First-principles data

CdZn2S3 (P3m1), -3% uniaxial strain along [11-20] | GGA-PBE | elastic strain energy 4.863 meV atom⁻¹ | applied uniaxial stress (σ > 0 for tension) -2.173 GPa
NiRb2Te2 (Immm), +1% uniaxial strain along [010] | AM05 | elastic strain energy 0.274 meV atom⁻¹ | applied uniaxial stress (σ > 0 for tension) 0.258 GPa
chalcopyrite CuSe2Tl, +1.5% biaxial strain in the (001) plane, other dimensions held | MACE-MPA-0 (machine-learned potential) | elastic strain energy 3.348 meV atom⁻¹ | mean in-plane stress σ_∥ (positive = tensile) 1.301 GPa
O9Pb3Sn2Zr (Pmm2), +0.5% biaxial strain in the (001) plane | PET-OMAD-S (machine-learned potential) | elastic strain energy 0.519 meV atom⁻¹ | mean in-plane stress σ_∥ (positive = tensile) 1.187 GPa
HfMoO5 (Pm), -1.5% uniaxial strain along [100] | PET-MAD-S 1.6+D3(BJ) (machine-learned potential) | elastic strain energy 1.285 meV atom⁻¹ | applied uniaxial stress (σ > 0 for tension) -2.059 GPa
AgCo3 (Pmmm), +1.5% biaxial strain in the (001) plane | EAM (force field) | elastic strain energy 3.342 meV atom⁻¹ | mean in-plane stress σ_∥ (positive = tensile) 2.781 GPa
orthorhombic tridymite (silica) (C2221), -0.8% biaxial strain in the (100) plane | non-SCC DFTB (tight binding) | elastic strain energy 0.539 meV atom⁻¹ | mean in-plane stress σ_∥ (positive = tensile) -0.776 GPa
CdHgPBr (Pmm2), +0.5% uniaxial strain along [010] | MACE-MPA-0 (machine-learned potential) | elastic strain energy 0.156 meV atom⁻¹ | applied uniaxial stress (σ > 0 for tension) 0.324 GPa
lanthanum copper oxysulfide (P4/nmm), +3% uniaxial strain along [110], other dimensions held | WC | elastic strain energy 7.281 meV atom⁻¹ | applied uniaxial stress (σ > 0 for tension) 4.592 GPa
Fe3Ni2 (Fmmm), +0.5% biaxial strain in the (001) plane | MACE-MPA-0 (machine-learned potential) | elastic strain energy 0.517 meV atom⁻¹ | mean in-plane stress σ_∥ (positive = tensile) 1.410 GPa
CdPSe3, sheet, +1% biaxial strain in its plane | r²SCAN (remark: doubtful) | elastic strain energy 1.425 meV atom⁻¹ | avg. in-plane σ_2D (tension > 0) 0.710 N/m
C14 TiZn2, -3% biaxial strain in the (0001) plane | PET-OMat-S (machine-learned potential) | elastic strain energy 18.69 meV atom⁻¹ | mean in-plane stress σ_∥ (positive = tensile) -6.983 GPa
HfS2, sheet, +3% uniaxial strain in its plane, at right angles to a shortest lattice vector, other dimensions held | GGA-PBE | elastic strain energy 8.394 meV atom⁻¹ | in-plane uniaxial stress (+ tensile, − compressive) 2.292 N/m
B3Co4 (C2/c), -1.5% uniaxial strain along [010] | PET-OMat-S (machine-learned potential) | elastic strain energy 1.529 meV atom⁻¹ | applied uniaxial stress (σ > 0 for tension) -3.956 GPa
AsIMg2 (R3m), +3% biaxial strain in the (0001) plane | PBE+D3(BJ) | elastic strain energy 13.49 meV atom⁻¹ | mean in-plane stress σ_∥ (positive = tensile) 2.221 GPa
Hf2MgO5 (Cmcm), -0.5% biaxial strain in the (010) plane | SevenNet-0 (machine-learned potential) | elastic strain energy 0.518 meV atom⁻¹ | mean in-plane stress σ_∥ (positive = tensile) -1.236 GPa
AuHf3Zn2 (P-3m1), +2% uniaxial strain along [0001] | PET-MAD-S 1.6 (machine-learned potential) | elastic strain energy 1.947 meV atom⁻¹ | applied uniaxial stress (σ > 0 for tension) 1.639 GPa
AlAsBN (R3m), -2.25% biaxial strain in the (0001) plane, other dimensions held | GGA-PBEsol | elastic strain energy 17.09 meV atom⁻¹ | mean in-plane stress σ_∥ (positive = tensile) -10.06 GPa
CSi3 (P3m1), +0.8% biaxial strain in the (0001) plane | Tersoff (force field) | elastic strain energy 0.269 meV atom⁻¹ | mean in-plane stress σ_∥ (positive = tensile) -0.861 GPa
SnGe3Si2N8 (Pm), -1.6% biaxial strain in the (001) plane | CHGNet 0.3.0 (machine-learned potential) | elastic strain energy 4.466 meV atom⁻¹ | mean in-plane stress σ_∥ (positive = tensile) -3.462 GPa
white tin (tin), +2% biaxial strain in the (001) plane, other dimensions held | GFN1-xTB (tight binding) | elastic strain energy 14.20 meV atom⁻¹ | mean in-plane stress σ_∥ (positive = tensile) 4.878 GPa
Ge2SiN4 (Cc), -1.5% biaxial strain in the (001) plane | PET-OMat-S (machine-learned potential) | elastic strain energy 6.874 meV atom⁻¹ | mean in-plane stress σ_∥ (positive = tensile) -6.834 GPa
Cs3Sb2I9 (P-3m1), +1.6% biaxial strain in the (0001) plane | GGA-PBE | elastic strain energy 1.014 meV atom⁻¹ | mean in-plane stress σ_∥ (positive = tensile) 0.204 GPa
GeN4Si2 (P1), -0.5% uniaxial strain along [010] | GGA-PBEsol | elastic strain energy 0.236 meV atom⁻¹ | applied uniaxial stress (σ > 0 for tension) -1.428 GPa
AlGaIn2O6 (R3), +0.8% biaxial strain in the (0001) plane | PET-OMAD-S+D3(BJ) (machine-learned potential) | elastic strain energy 1.702 meV atom⁻¹ | mean in-plane stress σ_∥ (positive = tensile) 3.173 GPa
Cd4SSe2Te (P3m1), -0.75% biaxial strain in the (0001) plane | PET-OMat-S (machine-learned potential) | elastic strain energy 0.780 meV atom⁻¹ | mean in-plane stress σ_∥ (positive = tensile) -0.568 GPa
Al5Cu3Mn3Zn (P4mm), -0.8% uniaxial strain along [100] | PET-OMat-S (machine-learned potential) | elastic strain energy 0.399 meV atom⁻¹ | applied uniaxial stress (σ > 0 for tension) -1.213 GPa
InGaO3 (R3c), -1% biaxial strain in the (10-10) plane | MACE-MPA-0 (machine-learned potential) | elastic strain energy 1.862 meV atom⁻¹ | mean in-plane stress σ_∥ (positive = tensile) -2.628 GPa
Sn5Si7 (P3m1), -1.6% biaxial strain in the (10-10) plane | GFN1-xTB (tight binding) | elastic strain energy 4.655 meV atom⁻¹ | mean in-plane stress σ_∥ (positive = tensile) -1.672 GPa
Cu2O2Sr (I41/amd), +1% biaxial strain in the (001) plane | PET-OMat-S (machine-learned potential) | elastic strain energy 0.792 meV atom⁻¹ | mean in-plane stress σ_∥ (positive = tensile) 0.836 GPa
Ti3Te4 (C2/m), +1% biaxial strain in the (001) plane | PET-OMat-S (machine-learned potential) | elastic strain energy 1.413 meV atom⁻¹ | mean in-plane stress σ_∥ (positive = tensile) 0.901 GPa
HfTi3N4 (C2/m), -3% biaxial strain in the (100) plane, other dimensions held | GFN1-xTB (tight binding) | elastic strain energy 29.08 meV atom⁻¹ | mean in-plane stress σ_∥ (positive = tensile) -18.63 GPa